Computed values

B3LYP-D4/C-PCM with no outer waters predicts that [Nb(C4H4O6)(OH)3(H2O)] dissolved in water (distorted octahedral, singlet, ligand bound by 1 alcohol O and 1 carboxyl O, protonated at alcohol O and carboxyl O; ligand, in any protonation state: L-tartrate) has a bond length from Nb to the ligand's alcohol O of 1.944 Å, a r(Nb–O_carboxyl) of 2.126 Å, a shortest bond distance r(Nb–OH) of 1.905 Å, a longest Nb–OH bond of 1.913 Å and a distance between niobium and the coordinated water oxygen of 2.321 Å.